DFT results

InBiSr₂S₅ (Cmc2₁, #36) by AM05 → hole conductivity effective mass (directional harmonic mean) 0.691 m₀
Hg₃MgS₂Te₂ (R3m, #160), (0001) biaxial strain, ε = +2% by DFT-HSE06 → average volume per atom 30.8 A^3/atom
InGa2S2Se (Cm) by TASK → calculated band gap 2.45 eV
δ-Al3Ni2 (P-3m1), -3% uniaxial strain along [11-20] by HISS → calculated band gap 0.00 eV
In₂ScNaCl₆ (R3, #146) by DFT-r2SCAN → average volume per atom 27.4 A^3/atom
In2Ga2AsSb3 (Pmm2) by SG4 → average volume per atom 29.8 A^3/atom
Ti₃Se₅S (P31m, #157) by MACE-MPA-0 (machine-learned potential) (remark: doubtful: it includes the strain energy of another functional's geometry) → TiSe₂–TiS₂ mixing energy (P3̄m1 endmembers as reference) -9.788 meV per atom
AlHg₂AuS₄ (I4̄2m, #121) by SOGGA11-X → average volume per atom 24.1 A^3/atom
VAg₃Te₄ (P4̄3m, #215), (110) biaxial strain, ε = +1% by DFT-r2SCAN → average volume per atom 33.2 A^3/atom
PdPtFe₂ (P4/mmm, #123), (001) biaxial strain, ε = +0.8% by DFT-PBEsol → average volume per atom 13.4 A^3/atom
ZnCdSSe (Cm), -1% biaxial strain in the (001) plane by DFT-PBEsol → strain-induced change in total energy 1.243 meV per atom, mean in-plane stress (negative in compression) -0.855 GPa
MgIr2Ga (P4/mmm), +0.75% biaxial strain in the (100) plane by SCAN+rVV10 → electronic DOS in a window of about ±0.2 eV centered on the Fermi energy 0.274 states/eV per atom, average electron speed at the Fermi level 8.953 10⁵ m/s, strain-induced change in total energy 1.869 meV per atom, mean in-plane stress (negative in compression) 3.029 GPa